First-principles data

orthorhombic BaSrTi₂O₆ (space group Amm2) (under biaxial strain of -0.5% in the (010) plane) was studied in rigid-ion Morse (force field) (remark: doubtful), where its energy relative to the unstrained cell equals 0.678 meV/atom and its mean in-plane stress, positive in tension equals -1.773 GPa.
Within PET-MAD-S 1.6 (machine-learned potential), orthorhombic PbSi₃C₂Ge₂ (space group Cmm2) (uniaxial strain ε = -3% along [001]) is found to have an energy relative to the unstrained cell of 4.795 meV/atom and a uniaxial stress, positive in tension of -3.064 GPa.
orthorhombic YScAlN₃ (space group Imm2) (uniaxial strain ε = +3.6% along [001]) was studied in LDA, where its energy relative to the unstrained cell equals 16.00 meV/atom and its uniaxial stress, positive in tension equals 12.47 GPa.
Within Tersoff (force field), SiO2 (space group P6222) (-1.2% biaxial strain in the (0001) plane) is found to have an energy relative to the unstrained cell of 1.333 meV/atom and a mean in-plane stress, positive in tension of -1.242 GPa.
rhombohedral TiSi₄C₅ (space group R3m) (under biaxial strain of -2.4% in the (112̄0) plane) was studied in GGA-PBE, where its energy relative to the unstrained cell equals 19.17 meV/atom and its mean in-plane stress, positive in tension equals -11.74 GPa.
Within GFN1-xTB (tight binding), a freestanding sheet of TiMo₃S₆Se₂ (isotropic in-plane strain of +1%) is found to have an energy relative to the unstrained cell of 1.702 meV/atom and a mean in-plane stress, positive in tension of 0.781 N/m.
hexagonal MoB₂ (space group P6₃/mmc) (uniaxial strain ε = +0.75% along [11̄00]) was studied in PET-MAD-S 1.6 (machine-learned potential), where its energy relative to the unstrained cell equals 0.759 meV/atom and its uniaxial stress, positive in tension equals 3.466 GPa.
CuInW2O8 (space group P2) (+2% uniaxial strain along [001], other dimensions held) was studied in GGA-PBE, where its energy relative to the unstrained cell equals 3.470 meV/atom and its uniaxial stress, positive in tension equals 4.510 GPa.